DFT results

We ran r²SCAN+U, with Eu³⁺ and U = 5 eV on Eu4B2O9 (space group No. 2) (U: 5, valence: 3) and found that its uppermost filled 4f level position calculated with r2SCAN + Hubbard U is -3.4 eV and its position of the lowest unoccupied 4f level (r2SCAN+U) is 2.4 eV. We ran r²SCAN+U, with Gd³⁺ and U = 5 eV on Ra2GdBiO6 (space group No. 225) (U: 5, valence: 3) and found that its uppermost filled 4f level position calculated with r2SCAN + Hubbard U is -4.4 eV and its position of the lowest unoccupied 4f level (r2SCAN+U) is 7.3 eV. We ran r²SCAN+U, with Eu²⁺ and U = 5 eV on Eu2RhIr (space group Fm-3m) (U: 5, valence: 2) and found that its uppermost filled 4f level position calculated with r2SCAN + Hubbard U is -0.5 eV and its position of the lowest unoccupied 4f level (r2SCAN+U) is 9.4 eV. When zircon-type europium phosphate (U: 5, valence: 3) is calculated with r²SCAN+U, with Eu³⁺ and U = 5 eV, the uppermost filled 4f level position calculated with r2SCAN + Hubbard U is -3.7 eV and the position of the lowest unoccupied 4f level (r2SCAN+U) is 2.1 eV. When ytterbium oxychloride (space group No. 166) (U: 5, valence: 3) is calculated with r²SCAN+U, with Yb³⁺ and U = 5 eV, the uppermost filled 4f level position calculated with r2SCAN + Hubbard U is -3.2 eV and the position of the lowest unoccupied 4f level (r2SCAN+U) is 2.8 eV. We ran r²SCAN+U, with Eu³⁺ and U = 5 eV on hexagonal europium(III) oxide (U: 5, valence: 3) and found that its uppermost filled 4f level position calculated with r2SCAN + Hubbard U is -3.7 eV and its position of the lowest unoccupied 4f level (r2SCAN+U) is 2.1 eV. When Eu4H3Cl5 (space group No. 111) (U: 5, valence: 2) is calculated with r²SCAN+U, with Eu²⁺ and U = 5 eV, the uppermost filled 4f level position calculated with r2SCAN + Hubbard U is 0.8 eV and the position of the lowest unoccupied 4f level (r2SCAN+U) is 11.2 eV.